Simulation summary

r²SCAN predicts that La7Bi3N2 in Cmmm, #65 has a formation energy per atom of -1.14 eV/atom.
HSE gives BeAg2SnSe4 in I-4, #82 (remark: doubtful: it includes the strain energy of another functional's geometry) a formation energy per atom of -0.48 eV/atom.
rev-vdW-DF2 gives Sr2Cu in I4/mcm, #140 (remark: doubtful: it includes the strain energy of another functional's geometry) a formation energy per atom of -0.02 eV/atom.
HSE predicts that LaSc2Al2 in P4/mbm, #127 (remark: doubtful: it includes the strain energy of another functional's geometry) has a formation energy per atom of -0.37 eV/atom.
BLYP predicts that KLiCdO2 in C2/m, #12 has a formation energy per atom of -1.50 eV/atom.
OFR2 predicts that LaNiAu2 in Cmcm, #63 (remark: doubtful: it includes the strain energy of another functional's geometry) has a formation energy per atom of -0.62 eV/atom.
HSE predicts that HfTiIr2Ni4Ge4 in I4mm has a formation energy per atom of -0.41 eV/atom.
GGA-PBEsol predicts that Cs2CdGeTe4 in I-42m, #121 has a formation energy per atom of -0.59 eV/atom.
r²SCAN gives ordered Sn0.25Ge0.75 in Pmm2, #25 a formation energy per atom of 0.06 eV/atom.
optPBE-vdW gives ordered SrCaSi0.25Ge0.75 in I4mm, #107 a formation energy per atom of -0.59 eV/atom.
GGA-PBEsol gives Mg3Zn3Se5O in R32, #155 a formation energy per atom of -0.91 eV/atom.
optB88-vdW predicts that InPd2SnBi in C2/m has a formation energy per atom of -0.28 eV/atom.